{"compound": "Ag2ZnIn7", "space_group": "I4/mmm", "system": "(211) surface", "method": "DFT (r2SCAN)", "vacuum work function [eV]": 4.0}
{"compound": "Tc₄MoSi₃", "space_group": "#12", "system": "(101)-oriented surface", "method": "DFT (r2SCAN)", "vacuum work function [eV]": 4.8}
{"compound": "orthorhombic PtGe", "system": "(101)-oriented surface", "method": "DFT (r2SCAN)", "vacuum work function [eV]": 5.0}
{"compound": "Re₂B₃", "space_group": "#166", "system": "(01-12)-oriented surface", "method": "r²SCAN+rVV10", "vacuum work function [eV]": 5.5}
{"compound": "La₂GeS", "space_group": "#141", "system": "(001)-oriented surface", "method": "DFT (r2SCAN)", "vacuum work function [eV]": 3.2}
{"compound": "AuK₄O", "space_group": "#63", "system": "(010)-oriented surface", "method": "r²SCAN+rVV10", "vacuum work function [eV]": 2.6}
{"compound": "SnLaS", "space_group": "#129", "system": "(112)-oriented surface", "method": "r²SCAN+rVV10", "vacuum work function [eV]": 3.1}
{"compound": "CoB", "space_group": "#62", "system": "(211)-oriented surface, non-spin-polarized", "method": "DFT (r2SCAN)", "vacuum work function [eV]": 5.1}